1. L10 PdZn (space group P4/mmm), averaged over orientations, single crystal with fully diffuse surfaces: PBEsol + a Boltzmann size-effect model (remark: not checked against measurements; its bulk resistivity comes from a calculation that missed its lab check) electrical resistivity at T = 295 K for a square cross-section interconnect line with 5 nm width 28.4 μΩ cm, electrical resistivity at T = 295 K for a square cross-section interconnect line with 10 nm width 16.2 μΩ cm, electrical resistivity at T = 295 K for a square cross-section interconnect line with 20 nm width 10.0 μΩ cm, electrical resistivity at T = 295 K for a square cross-section interconnect line with 50 nm width 6.22 μΩ cm
2. •N≡Ga2Al center near the SiO$_{2}$ interface with polar Al$_{0.25}$Ga$_{0.75}$N surfaces, 0.8 Å into the Al0.25Ga0.75N from interface 2, the N face, (000-1), of Al0.25Ga0.75N against SiO2, total charge 0, reaction: N• + H2 → N-H + H: RPBE (remark: one path at one site in one model; not checked against measurements) activation energy for the reverse reaction, E$_{a}$,r 0.62 eV
3. gallium arsenide (GaAs), H–B defect pair ($\mathrm{H_{i}}$–$\mathrm{B_{Ga}}$), charge 0, C3v symmetry, local vibrational mode: the 4th highest of 4: DFT-r2SCAN ν$_{harm}$ 494 1/cm, harmonic wavenumber with deuterium substituted for the hydrogen atom of the defect 477 1/cm, harmonic local-mode frequency with boron-10 substituted for the defect's boron-11 atom 515 1/cm
4. gas-phase ion-pair formation e⁻ + Rh(iPr-amd) → Rh⁻ + iPr-amd⁺ (rearranged) + e⁻, iPr-amd: N,N'-diisopropylacetamidinato: r²SCAN-D4//ωB97X-D3(BJ) (remark: not checked against measurements; a ground state's spin is unsure; an atom's spin-orbit lowering may be too small) thermochemical reaction threshold ΔE(0 K) 7.66 eV